Simulation summary

slab model of the orthorhombic Pca21 HfO2 (110) surface (free-standing, 8 cation layers), c is the polar axis, 3 O exchanged for 2 N, 1× per 36 Å² on each surface
functional: r2SCAN+rVV10
remark: not checked against measurements
surface stress along the cell's 5.04 Å edge (positive if tensile): -3.45 N/m
surface stress perpendicular to the cell's 5.04 Å edge (positive if tensile): 3.50 N/m
magnitude of the shear surface stress along the cell's 5.04 Å edge: 0.01 N/m